Simulation summary

P2Pd4SnSr in P4/mmm by DFT (r2SCAN) → V/N 18.3 Å³/atom
K2CaNpTe4 in P2/m, 237Np Mössbauer spectrum by r²SCAN+rVV10 → neptunium isomer shift referenced to NpAl2 5 mm/s
Sr4Pt2Au in R-3m by DFT (r2SCAN) → Bader partial charge averaged over Sr sites 1.29 e, Bader partial charge averaged over Pt sites -1.98 e, Bader partial charge averaged over Au sites -1.21 e
BaCu3Ge2 in C2/m by DFT (r2SCAN) → CIELAB lightness 76, a* (CIELAB colour) 1, CIE 1976 b* coordinate 6, C*_ab 6
Ba2CuO6Te in I4/mmm by r²SCAN+U → shortest Te–O distance 1.91 Å, shortest Cu–O distance 2.00 Å, shortest Ba–O distance 2.81 Å
Ag3NaTe4Zr in P-43m by r²SCAN+rVV10 shifted to the HSE06 gap → α at 589 nm (direct transitions only) 0.00 per μm, limiting efficiency of a 0.5-micrometre-thick solar cell based on the direct absorption spectrum 5.7 %
Al2Au5Y in Immm by DFT (r2SCAN) → ρλ along the worst axis 20.0 ×10⁻¹⁶ Ω m²
AuCCrSc2 in P4/mmm by DFT (r2SCAN) → V/N 16.1 Å³/atom
Bi2NTi6 in P-3m1 by DFT (r2SCAN) → CIELAB lightness 75, a* (CIELAB colour) 1, CIE 1976 b* coordinate 6, C*_ab 6
Hf2GaSb3 in P-4m2 by DFT (r2SCAN) → ratio of absorption cross-section to particle volume for a small sphere suspended in water at wavelengths of 400 to 700 nm 9.3 μm²/μm³, ratio of absorption cross-section to particle volume for a small sphere suspended in water at wavelengths of 700 to 1350 nm 5.9 μm²/μm³
α-FeSO3·3H2O by r²SCAN+U+rVV10 → elastic stiffness constant C46 -1.8 GPa
K2CaSnBr6 in R3 by r²SCAN+rVV10 → shortest Ca–Br distance 2.86 Å, shortest Sn–Br distance 2.94 Å, shortest K–Br distance 3.23 Å